DFT results

near-interface O vacancy with added NH, for a-Al$_{2}$O$_{3}$ on a-In$_{3}$GaZn$_{2}$O$_{8}$, within non-crystalline In$_{3}$GaZn$_{2}$O$_{8}$, 0.4 Å from interface no. 1 by r²SCAN (remark: one site in one model; a lower structure may be missing; the passivant doesn't stay bonded at the defect; includes a wider rearrangement of the stack; an unsure charge correction; not checked against measurements) → binding energy relative to an isolated NH radical (positive if bound) with the Fermi level at the valence band maximum of amorphous In$_{3}$GaZn$_{2}$O$_{8}$ 3.84 eV